Calculations on TaWMoAs3 in P-6m2 (on the lattice of TaWMoP3) with DFT (PBEsol) yield an average nearest-neighbor distance of 2.459 Å and an average As-site bond length (6 nearest neighbors) of 2.467 Å.
Calculations on rhombohedral Mo1 Ta1 W6 in R-3m, no. 166 (under +2.25% shear between [0001] and [1-100]) with DFT (r2SCAN) yield an average nearest-neighbor distance of 2.731 Å, a shortest W–neighbor distance in the first coordination shell of 2.727 Å and a maximum first-shell W–neighbour separation r_max of 2.788 Å.
With DFT (PBE), we obtain for tetragonal As1 In2 P1 in P-4m2, no. 115 (uniaxially strained by +3% along [100], zero transverse strain) an average nearest-neighbor distance of 2.631 Å, a shortest P–neighbor distance in the first coordination shell of 2.610 Å and a maximum first-shell P–neighbour separation r_max of 2.634 Å.
With DFT (PBE), we obtain for rhombohedral Pb2 S3 Se1 Sn2 in R3m, no. 160 (under +5.4% shear between [0001] and [1-100]) an average nearest-neighbor distance of 2.847 Å, a shortest Se–neighbor distance in the first coordination shell of 2.881 Å and a maximum first-shell Se–neighbour separation r_max of 3.358 Å.
With DFT (PBEsol), we obtain for rhombohedral Al1 Ga3 O6 in R32, no. 155 (at the lattice parameters of In₃AlO₆) an average nearest-neighbor distance of 2.056 Å and an average Ga-site bond length (6 nearest neighbors) of 2.149 Å.
Calculations on β-silicon nitride ((0001) plane strained biaxially by +1.6%, remaining dimensions unchanged) with DFT (PBEsol) yield an average nearest-neighbor distance of 1.754 Å, a shortest N–neighbor distance in the first coordination shell of 1.753 Å and a maximum first-shell N–neighbour separation r_max of 1.763 Å.
With DFT (PBEsol), we obtain for a two-dimensional crystal of S3 Se1 Ta1 W1 (ΔL/L0 = +2% along the in-plane direction orthogonal to a shortest lattice vector, other dimensions clamped) an average nearest-neighbor distance of 2.444 Å, a separation of the outermost nuclei along the surface normal of 3.243 Å, a shortest W–neighbor distance in the first coordination shell of 2.416 Å and a maximum first-shell W–neighbour separation r_max of 2.558 Å.
Calculations on orthorhombic Hf1 O4 W1 in Pmn2₁, no. 31 ((001) plane strained biaxially by +2.4%, remaining dimensions unchanged) with DFT (PBE) yield an average nearest-neighbor distance of 2.047 Å, a shortest Hf–neighbor distance in the first coordination shell of 2.076 Å and a maximum first-shell Hf–neighbour separation r_max of 2.187 Å.
Calculations on orthorhombic lead selenide in Cmcm, no. 63 (uniaxially strained by +2.4% along [100], zero transverse strain) with rev-vdW-DF2 yield an average nearest-neighbor distance of 2.834 Å, a shortest Pb–neighbor distance in the first coordination shell of 2.834 Å and a maximum first-shell Pb–neighbour separation r_max of 3.132 Å.
Calculations on a two-dimensional crystal of Br1 Cd1 I1 (both in-plane lattice constants changed by -0.8%) with DFT (PBEsol) yield an average nearest-neighbor distance of 2.847 Å, a separation of the outermost nuclei along the surface normal of 3.287 Å, a shortest I–neighbor distance in the first coordination shell of 2.942 Å and a maximum first-shell I–neighbour separation r_max of 2.942 Å.
Calculations on cubic Co4 Nb1 Ta1 in F-43m, no. 216 (uniaxially strained by +2% along [001], zero transverse strain) with DFT (PBEsol) yield an average nearest-neighbor distance of 2.487 Å, a shortest Nb–neighbor distance in the first coordination shell of 2.763 Å and a maximum first-shell Nb–neighbour separation r_max of 2.900 Å.
With DFT (PBE), we obtain for tetragonal Hf1 Nb1 O6 Pb2 in P4/mmm, no. 123 (under +4.5% shear between [110] and [001]) an average nearest-neighbor distance of 2.180 Å, a shortest O–neighbor distance in the first coordination shell of 2.035 Å and a maximum first-shell O–neighbour separation r_max of 2.096 Å.